{"compound": "C10H18N8NiO2", "space_group": "P-1, triclinic", "method": "r2SCAN+rVV10", "formation energy [eV/atom]": -0.1}
{"compound": "C10H12Br7Mo3S8", "space_group": "P-1", "method": "r2SCAN+rVV10", "electrons per atom (filled shells, Br 4p)": 5.3, "band centre from the valence band top (filled shells, Br 4p) [eV]": -3.17}